Within optB88-vdW, CuHf2Ni (010) in No. 38 (6.4 Å thick) (remark: doubtful: it includes the strain energy of another functional's geometry) is found to have a surface energy per unit area of 2.0 J m⁻².

2H-copper indium oxide (11-20) (4.9 Å thick) was studied in DFT (LDA), where its surface energy per unit area equals 1.1 J m⁻².